DFT results

Task: estimate the r2SCAN+rVV10 result for the reaction GaCH3(g) → GaCH3* (adsorption of a growth species) on clean InAs(001)-(2×4)β2 (2.96 nm² supercell) (remark: not checked against measurements).
Answer: E$_{ad}$ (< 0 for a bound adsorbate) -2.01 eV

Task: estimate the RPBE//r2SCAN+rVV10 result for the reaction GaCl(g) → GaCl* (adsorption of a growth species) on clean (110) face of AlSb (1.61 nm² supercell) (remark: not checked against measurements).
Answer: E$_{ad}$ (< 0 for a bound adsorbate) -0.84 eV

Task: estimate the RPBE on rescaled rev-vdW-DF2 geometries result for B_ad on the (100) face of W (1.2 × 10¹⁴ B atoms/cm², lowest-energy position) (remark: the same calculation in rev-vdW-DF2 missed its lab check on pure metals).
Answer: B chemisorption energy (gas ref. BH$_{3}$ − 3/2 H$_{2}$, exothermic negative) -2.24 eV

Q: What does rev-vdW-DF2 on r2SCAN+rVV10 geometries give for a lone N$_{2}$ molecule on free-standing 2D h-BN with a tetravacancy of one N and its three neighbours, the pore rim of 6 atoms each carrying one H (remark: r2SCAN+rVV10 missed its lab check on the few such cases measured)?
A: The energy of physisorption (negative if energetically favourable) is -0.152 eV.

Task: estimate the rev-vdW-DF2 result for atomic P on the Si-terminated C49-TiSi2(021) surface (axes a < c < b, 1.2 P atoms/nm², most stable site) (remark: this method missed its lab check on pure metals; the real surface would probably be partly covered by its own adatoms).
Answer: P chemisorption energy (gas ref. PH$_{3}$ − 3/2 H$_{2}$, exothermic negative) -1.25 eV

Q: What does RPBE on rescaled rev-vdW-DF2 geometries give for an adatom of boron on the ScSi(010) surface terminated by scandium atoms (c shortest, b longest, 1.7 B atoms per nm², ground-state site) (remark: the same calculation in rev-vdW-DF2 missed its lab check on pure metals)?
A: The B chemisorption energy (gas ref. BH$_{3}$ − 3/2 H$_{2}$, exothermic negative) is 0.77 eV.

Q: What does rev-vdW-DF2 on r2SCAN+rVV10 geometries give for a single Ne atom interacting with a free-standing graphene sheet with one C vacancy (remark: r2SCAN+rVV10 missed its lab check on the few such cases measured)?
A: The energy of physisorption (negative if energetically favourable) is -0.035 eV.

Q: What does HSE06-D3(BJ)//r2SCAN+rVV10 give for the reaction Sb2(g) → Sb2* (adsorption of a growth species) on bare InP(111)A-(2×2) (1.80 nm² supercell) (remark: not checked against measurements)?
A: The E$_{ad}$ (< 0 for a bound adsorbate) is -2.65 eV.

Q: What does ωB97M-V//r2SCAN+rVV10 give for the reaction InCl(g) → InCl* (adsorption of a growth species) on clean (2×2)-reconstructed GaAs(111)B surface (1.66 nm² supercell) (remark: not checked against measurements; a bond of the slab itself opens)?
A: The E$_{ad}$ (< 0 for a bound adsorbate) is -0.87 eV.

Q: What does rev-vdW-DF2 give for C adatoms on the stepped Ru(10$\bar{1}$5) surface (1.0 × 10¹⁴ C atoms/cm², lowest-energy position) (remark: this method missed its lab check on pure metals)?
A: The energy change for decomposition of gaseous CH$_{4}$ into adsorbed C and 2 H$_{2}$(g) (negative if energy is released) is 1.02 eV.

Q: What does HSE06-D3(BJ) on r2SCAN+rVV10 geometries give for one H2 molecule on free-standing monolayer 1H-MoS2 with a vacancy of one Mo and three of its S neighbours (cut from the upper face) (remark: r2SCAN+rVV10 missed its lab check on the few such cases measured; the defect has reconstructed, with an atom moved to another site)?
A: The ΔE$_{ads}$ for physisorption on the top side, negative when bound is -0.112 eV.

Q: What does r2SCAN+rVV10 give for the reaction GaCH3(g) → GaCH3* (adsorption of a growth species) on H-covered AlN(000-1) (H on three top atoms in four, 1.00 nm² cell) (remark: not checked against measurements)?
A: The E$_{ad}$ (< 0 for a bound adsorbate) is -1.29 eV.

Q: What does rev-vdW-DF2 give for S adatoms on the stepped Ir(211) surface (1.4 × 10¹⁴ S atoms/cm², lowest-energy position) (remark: this method missed its lab check on pure metals)?
A: The E$_{ads}$(S) vs. H$_{2}$S(g) − H$_{2}$(g) (exothermic if < 0) is -2.54 eV.